Simulation summary

Calculations on cubic indium(III) arsenide (F-43m) (stretched equally in all directions within (110), thickness unconstrained) with DFT (PBEsol) yield a mean in-plane true stress (at 12% biaxial strain) of 8.61 GPa, a mean in-plane true stress (at 14% biaxial strain) of 9.07 GPa, a mean in-plane true stress (at 16% biaxial strain) of 9.33 GPa and a mean in-plane true stress (at 18% biaxial strain) of 9.03 GPa.
With RPBE, we obtain for RuSi (Pm-3m) (in biaxial tension in (100), equal strains in the plane, free along its normal) (remark: past the first instability in r2SCAN) a mean in-plane true stress (at 8% biaxial strain) of 30.4 GPa, a mean in-plane true stress (at 10% biaxial strain) of 34.3 GPa, a mean in-plane true stress (at 12% biaxial strain) of 36.5 GPa, a mean in-plane true stress (at 14% biaxial strain) of 36.9 GPa and a mean in-plane true stress (at 16% biaxial strain) of 35.7 GPa.